DFT results

compound & space group & case & method & result \\
\hline
Al$_6$Cu$_3$Ir & P3m1, #156 & - & r²SCAN-L & DOS within ~0.2 eV of E$_F$ 0.176 states/eV per atom \\
Sn9Ge3Si8 & C2 & +2% uniaxial strain along [001] & DFT-r2SCAN & lattice parameter a 5.947 angstrom; length of lattice vector b 29.79 angstrom; c lattice constant 6.101 angstrom; ρ 4.643 g cm⁻³; mean nearest-neighbour distance 2.556 angstrom; shortest Si–neighbor distance in the first coordination shell 2.456 angstrom \\
PbCdCs$_2$ & Cmcm, #63 & - & DFT-HSE06 & calculated bandgap 0.61 eV \\
FeHgO & C2/m & no spin & DFT-PBEsol & DOS within ~0.2 eV of E$_F$ 0.942 states/eV per atom \\